When La4Se3OAt4 [Cm] is calculated with r2SCAN+D3(BJ), the mass per unit volume is 6.122 g/cm3, the average nearest-neighbor distance is 2.896 Å, the length of lattice vector a is 22.29 Å, the unit-cell edge length b is 4.907 Å, the lattice parameter c is 8.235 Å and the cell angle beta (conventional cell) is 96.83 deg.